First-principles data

* CaGa₂Al₄ (P4₂/mnm): r²SCAN average volume per atom 18.8 Å^3/atom
* BaY2Mo4O16 (C2/c): r²SCAN average volume per atom 13.8 Å^3/atom